{"formula": "Sr3Al2Cd4", "sg": "C2/m, #12", "xc": "DFT-HSE06", "DOS near EF (about ±0.2 eV) [states/eV per atom]": 0.402}
{"formula": "HfTa2S2Se4", "sg": "P3m1, #156", "case": "ε_biax = +4.5% in the (0001) plane, all other strains zero", "xc": "HSE06+D3(BJ)", "DOS near EF (about ±0.2 eV) [states/eV per atom]": 0.405}
{"formula": "Sb (elemental antimony)", "sg": "Im-3m, #229", "case": "at a pressure of 4 GPa", "xc": "vdW-DF", "DOS near EF (about ±0.2 eV) [states/eV per atom]": 0.651, "average Fermi velocity [10⁵ m/s]": 13.68}
{"formula": "Mo2IrCo2Pt3", "sg": "Pmm2, #25", "xc": "DFT-r2SCAN", "DOS near EF (about ±0.2 eV) [states/eV per atom]": 0.618, "degree of spin polarisation around EF [%]": 13.60, "Hill-averaged shear modulus GH [GPa]": 114.7, "E_Hill [GPa]": 300.9, "maximum local spin moment [μ_B]": 2.122, "ν_VRH": 0.312}
{"formula": "TiVSi", "sg": "P4/nmm, #129", "xc": "DFT-HSE06", "DOS near EF (about ±0.2 eV) [states/eV per atom]": 0.424}
{"formula": "Cu2Ir", "sg": "Cmcm", "xc": "DFT-r2SCAN", "DOS near EF (about ±0.2 eV) [states/eV per atom]": 0.802}
{"formula": "LuSc2ZnN", "sg": "P4/mmm, #123", "xc": "DFT-PBEsol", "DOS near EF (about ±0.2 eV) [states/eV per atom]": 0.887, "Hill-averaged shear modulus GH [GPa]": 75.38, "E_Hill [GPa]": 183.3, "elastic stiffness c11 [GPa]": 200.3, "elastic stiffness c12 [GPa]": 80.74, "elastic stiffness c13 [GPa]": 44.31}
{"formula": "Ti3Mo5", "sg": "P4/mmm, #123", "case": "+2.4% equibiaxial strain in (110)", "xc": "HSE03", "DOS near EF (about ±0.2 eV) [states/eV per atom]": 0.927, "⟨σ∥⟩ (tension positive) [GPa]": 4.875}
{"formula": "Zr5Mo2", "sg": "I4/mmm, #139", "xc": "DFT-PBEsol", "DOS near EF (about ±0.2 eV) [states/eV per atom]": 1.136, "Hill-averaged shear modulus GH [GPa]": 47.31, "E_Hill [GPa]": 125.7, "elastic stiffness c11 [GPa]": 230.2, "elastic stiffness c12 [GPa]": 72.86, "elastic stiffness c13 [GPa]": 92.95}
{"formula": "SrGe2P2", "sg": "R-3m, #166", "case": "+0.75% strain applied along the [0001] axis", "xc": "DFT (LDA)", "DOS near EF (about ±0.2 eV) [states/eV per atom]": 0.072}
{"formula": "PtAg", "sg": "R-3m", "case": "+1% biaxial strain in the (0001) plane", "xc": "DFT (LDA)", "DOS near EF (about ±0.2 eV) [states/eV per atom]": 0.783, "average Fermi velocity [10⁵ m/s]": 4.673}
{"formula": "RhSn", "sg": "Pnma", "case": "+2.4% biaxial strain in the (100) plane, other dimensions held", "xc": "DFT-r2SCAN", "DOS near EF (about ±0.2 eV) [states/eV per atom]": 0.391, "⟨σ∥⟩ (tension positive) [GPa]": 5.471}
{"formula": "Hf3Zr2Co2", "sg": "C2/m, #12", "xc": "DFT-r2SCAN", "DOS near EF (about ±0.2 eV) [states/eV per atom]": 1.038}
{"formula": "NiPd5C2", "sg": "C2, #5", "xc": "r²SCAN-L", "DOS near EF (about ±0.2 eV) [states/eV per atom]": 0.443}
{"formula": "Ti3Rh2Cu2Al", "sg": "Pmm2", "case": "+2.4% biaxial strain in the (001) plane", "xc": "DFT-HSE06", "DOS near EF (about ±0.2 eV) [states/eV per atom]": 0.487}
{"formula": "Ni2SiGe", "sg": "Fm-3m, #225", "case": "at a pressure of 12 GPa", "xc": "DFT-PBEsol", "DOS near EF (about ±0.2 eV) [states/eV per atom]": 0.335, "average Fermi velocity [10⁵ m/s]": 6.683}
{"formula": "Ta4Au", "sg": "Fmmm, #69", "case": "-0.8% equibiaxial strain in (001)", "xc": "DFT-r2SCAN", "DOS near EF (about ±0.2 eV) [states/eV per atom]": 0.937, "strain energy per atom [meV/atom]": 1.928, "⟨σ∥⟩ (tension positive) [GPa]": -1.797}
{"formula": "CuNbSe3", "sg": "R-3, #148", "xc": "DFT (LDA)", "DOS near EF (about ±0.2 eV) [states/eV per atom]": 0.420}
{"formula": "Au6InSn2", "sg": "C2/m, #12", "case": "shear strain of +2.25% between the [100] and [010] directions", "xc": "BEEF-vdW", "DOS near EF (about ±0.2 eV) [states/eV per atom]": 0.351}
{"formula": "Mg3RuPd2InGe2", "sg": "Amm2, #38", "xc": "BEEF-vdW", "DOS near EF (about ±0.2 eV) [states/eV per atom]": 0.460}
{"formula": "NiPd5Si3", "sg": "I-4m2, #119", "xc": "r²SCAN-L", "DOS near EF (about ±0.2 eV) [states/eV per atom]": 0.482}
{"formula": "Ba2TiTaO6", "sg": "Fm-3m, #225", "case": "at a pressure of 1.5 GPa", "xc": "DFT-PBEsol", "DOS near EF (about ±0.2 eV) [states/eV per atom]": 0.205}
{"formula": "NbRu2Al3", "sg": "P4/mmm, #123", "case": "shear strain of +3.38% between the [001] and [100] directions", "xc": "HSE12s", "DOS near EF (about ±0.2 eV) [states/eV per atom]": 0.322}
{"formula": "Sc3CoPt2", "sg": "P4/mmm", "case": "at 12 GPa", "xc": "DFT-PBEsol", "DOS near EF (about ±0.2 eV) [states/eV per atom]": 0.626, "degree of spin polarisation around EF [%]": -6.42}